{"compound": "Sr2MgSb2", "space_group": "Cmc2_1", "system": "missing strontium atom, 4a site at x = 0, y = 0.03, z = 0, growth conditions giving the lowest defect formation energy", "method": "r2SCAN+rVV10 with HSE06 band edges", "defect formation energy at the valence band maximum (q = +2) [eV]": 2.85, "defect formation energy at the valence band maximum (q = 0) [eV]": 2.72, "defect formation energy at the valence band maximum (q = -1) [eV]": 2.77, "defect formation energy at the valence band maximum (q = -2) [eV]": 2.95}
{"compound": "Pt0.5Pd0.5S", "space_group": "P4_2/m", "system": "chemically disordered alloy", "method": "r2SCAN meta-GGA", "mean nearest-neighbour Pt–S distance [Å]": 2.34, "mean nearest-neighbour Pd–S distance [Å]": 2.35}
{"compound": "RbNaS", "space_group": "P4/nmm", "system": "fluorine-for-sulfur substitution", "method": "r2SCAN+rVV10 with HSE06 band edges", "ZPL for capture of a valence-band hole (initial charge state 0) [eV]": 2.72, "lattice relaxation energy for hole capture by the 0 charge state [eV]": 0.61, "average phonon energy for hole capture in charge state 0 [meV]": 25, "lower limit of the Huang-Rhys parameter for hole capture at q = 0": 24.9, "classical NMP hole-capture barrier (initial charge state 0) [eV]": 1.83, "PL peak position for radiative hole capture by the 0 charge state [eV]": 2.11}
{"compound": "zinc-blende indium monophosphide", "system": "tantalum hopping between interstitial positions, q = +4, unpaired electrons: 1", "method": "CCSD(T) embedded in RPA+", "Em (3D) [eV]": 1.97}
{"compound": "Ge3O4", "space_group": "P42/mbc", "system": "(110) surface, ending in Ge over O, from the bulk band edges", "method": "HSE06 hybrid DFT", "ionization potential (IP) [eV]": 5.19}
{"compound": "TaCoGe", "space_group": "Pnma", "system": "(100) face, terminated by Ta over Co", "method": "r2SCAN meta-GGA", "direction-averaged surface stress (tensile positive) [N/m]": -1.6}
{"compound": "cubic strontium metagermanate", "system": "(110) face, terminated by half a layer of O over SrGeO", "method": "r2SCAN meta-GGA", "surface formation energy [J m⁻²]": 1.29}
{"compound": "La6Co2Ni", "space_group": "P-31m", "method": "r2SCAN+rVV10", "E_form [eV per atom]": 0.02}
{"compound": "Ca3Ir4Si4", "space_group": "I-43m", "system": "neutral missing calcium atom, calcium chemical potential at its upper limit", "method": "r2SCAN meta-GGA", "defect formation energy without geometry optimisation [eV]": 3.20, "total moment difference (final − initial) [μ_B]": 0.0}
{"compound": "MgGa2SnAs4", "space_group": "I-42m", "system": "magnesium antisite on the gallium site, Δμ at the growth limit of lowest defect ΔHf", "method": "r2SCAN+rVV10 with HSE06 band edges", "defect formation energy at the valence band maximum (q = 0) [eV]": 0.87, "defect formation energy at the valence band maximum (q = -1) [eV]": 0.90}
{"compound": "CuMgVO4", "space_group": "Cmcm", "method": "r2SCAN with HSE06 band edges", "remark": "only lower bounds", "p-type doping limit above the VBM [eV]": 0.16, "n-type pinning energy below the conduction band minimum [eV]": 1.45}
{"compound": "LiPrGe2", "space_group": "Pnma", "system": "(102) face, terminated by Pr over Pr and Li", "method": "r2SCAN meta-GGA", "surface formation energy [J m⁻²]": 0.88}
{"compound": "TaMnIrPt", "space_group": "Pmmm", "system": "(111) face, terminated by TaMnIrPt over TaMnIrPt", "method": "r2SCAN meta-GGA", "surface formation energy [J m⁻²]": 2.08}
{"compound": "Ca5MnO6", "space_group": "C2/m", "system": "(201) face, terminated by half a layer of Mn over O", "method": "r2SCAN+U", "surface formation energy [J m⁻²]": 0.97}
{"compound": "SrAs2O6", "space_group": "P-31m", "system": "arsenic self-interstitial", "method": "r2SCAN with HSE06 band edges", "emission bandwidth at 300 K for hole capture by a center of charge +2 [eV]": 0.80}
{"compound": "AgCoO2", "space_group": "P63/mmc", "system": "interstitial Ag", "method": "HSE06 hybrid DFT", "remark": "further charges may be stable", "charge-state transition level (+1/0) referenced to the VBM [eV]": 1.58, "charge-state transition level (+1/0) under the CBM [eV]": 1.18}